{"formula": "LiTl5Ag4S10", "sg": "I-4", "xc": "r2SCAN+rVV10", "volume [Å³/atom]": 24.9}
{"formula": "Zr5AgIn2 (0 1 0)", "sg": "#65", "xc": "DFT-r2SCAN", "surface energy [J/m2]": 1.68}
{"formula": "Ag3InF6", "sg": "#163", "xc": "r2SCAN+rVV10", "remark": "or more", "hole mass in the heaviest direction [mₑ]": 50}
{"formula": "NaTi2TaN4 (0001)", "sg": "#194", "xc": "DFT-r2SCAN", "work function [eV]": 2.57}
{"formula": "B2AsP", "sg": "Pmc21", "xc": "r2SCAN+rVV10", "bulk modulus [GPa]": 157}
{"formula": "NaInTe2", "sg": "#140", "case": "H interstitial (H_i)", "xc": "r2SCAN+rVV10, against HSE06's band edges", "defect's donor level, below the conduction-band bottom [eV]": 0.07, "defect's acceptor level, above the valence-band top [eV]": 1.28, "defect's deepest level, from the nearer band edge [eV]": 0.07, "formation energy of interstitial H⁺ at the valence-band top [eV]": 0.81}
{"formula": "Pb8Tb18I18Cl", "sg": "#164", "xc": "r2SCAN+rVV10", "remark": "4f levels left out", "calculated band gap [eV]": 0.00}
{"formula": "Ca2HfTiO6", "sg": "R-3", "xc": "DFT-r2SCAN", "density [g/cm³]": 5.21, "energy above competing phases [meV/atom]": 55, "cohesive energy [eV/atom]": 6.72}
{"formula": "Ca7Ta16TeO48 (2 0 -1)", "sg": "#8", "xc": "DFT-r2SCAN", "remark": "perhaps lowered by a distortion", "surface energy [J/m2]": 1.12}
{"formula": "Mg8PtCd7Si16P32", "sg": "#81", "xc": "r2SCANh", "calculated band gap with spin-orbit coupling [eV]": 1.19, "density [g/cm³]": 3.27, "energy above competing phases [meV/atom]": 27}
{"formula": "ordered BeSe0.5S0.5", "sg": "#26", "xc": "HSE06 with spin-orbit coupling where it matters, averaged at 300 K, over all directions", "mean hole mass in HSE06 [mₑ]": 0.51}
{"formula": "ZnGaIO6", "sg": "#149", "xc": "G0W0 from r2SCAN", "calculated band gap by G0W0 [eV]": 1.91}